DFT results

We ran PBEsol on Y on Rh's site at the 1/2⟨110⟩ edge dislocation in Rh in Fm-3m (Burgers vector 1/2⟨110⟩, line along ⟨112⟩, glide plane (111), one defect per 9.3 Å of line) and found that its Y nearest-neighbour distance at the dislocation core is 2.69 Å, its Loewdin partial charge of the yttrium atom at the dislocation core is -0.08 e, its separation between the most favourable binding site and the centre of the dislocation core is 4.3 Å and its ΔV/V (Voronoi) of its most favorable site in the clean core is 7.6 %.